PBE run on BaMnCl6 in No. 148 finished: ρ_calc = 2.98 g/cm^3, atomization energy per atom = 3.29 eV atom⁻¹